Computed values

trigonal intermetallic AuAg [P-3m1], neutral interstitial He, 36-atom host supercell by r2SCAN+rVV10 (remark: doubtful) → N(E) within ~0.4 eV of E_F 0.306 states/eV per atom
trigonal calcium indium germanide Ca3In4Ge2 [P31m], neutral Ge self-interstitial, 27-atom host supercell by PBEsol → N(E) within ~0.4 eV of E_F 0.372 states/eV per atom
Co3Pd2Ni5 [Cm] by r2SCAN-L → N(E) within ~0.4 eV of E_F 1.207 states/eV per atom, electron spin polarization in an energy window around E_F -72.71 %, maximum local spin moment 1.907 μ_B
NbCrNi14 [P4/mmm], neutral Ni vacancy (site 3 of 5), 32-atom cell by PBEsol → N(E) within ~0.4 eV of E_F 1.481 states/eV per atom, electron spin polarization in an energy window around E_F -14.06 %, total magnetization of the cell 7.804 μ_B, maximum local spin moment 1.249 μ_B
tetragonal Sc4CS3 [I4/mmm] by BEEF-vdW → N(E) within ~0.4 eV of E_F 0.371 states/eV per atom
tetragonal titanium tantalum germanide Ti2TaGe2 [P4/mbm], neutral Ti-site vacancy, 30-atom host supercell by PBEsol → N(E) within ~0.4 eV of E_F 0.568 states/eV per atom
orthorhombic intermetallic PdCu5 [Cmmm] by HSE03 → N(E) within ~0.4 eV of E_F 0.233 states/eV per atom
trigonal barium iridium rhodium oxide BaIrRhO6 [P312], neutral interstitial F, 27-atom host supercell by TM → N(E) within ~0.4 eV of E_F 0.542 states/eV per atom
hexagonal Ta8B15P [P-6m2] by HSE06 → N(E) within ~0.4 eV of E_F 0.291 states/eV per atom
tetragonal lanthanum iridium gallium silicide La2Ir4GaSi3 [P-4m2] by HSE06 → N(E) within ~0.4 eV of E_F 0.454 states/eV per atom
cubic intermetallic PtPdNi4 [F-43m] by PBEsol → N(E) within ~0.4 eV of E_F 1.683 states/eV per atom, electron spin polarization in an energy window around E_F -53.01 %, maximum local spin moment 0.679 μ_B
cubic intermetallic LaYAgZn [F-43m], Li at the Ag position, site fraction 1/8 by r2SCAN → N(E) within ~0.4 eV of E_F 0.896 states/eV per atom
tetragonal lanthanum palladium nickel antimonide La2Pd4NiSb3 [P-4m2], neutral Ni-on-Sb antisite (5-fold site), 30-atom host supercell by r2SCAN → N(E) within ~0.4 eV of E_F 0.797 states/eV per atom
SrMg2Rh [Cmcm], Li substituting for Mg, 1 in 16 by HSEsol → N(E) within ~0.4 eV of E_F 0.406 states/eV per atom
tetragonal calcium indium gallium nitride Ca2InGaN2 [P4mm], neutral Ga-site vacancy, 24-atom host supercell by r2SCAN+SOC → N(E) within ~0.4 eV of E_F 0.304 states/eV per atom
orthorhombic intermetallic TaVFe [Imma] by r2SCAN+rVV10 → N(E) within ~0.4 eV of E_F 1.046 states/eV per atom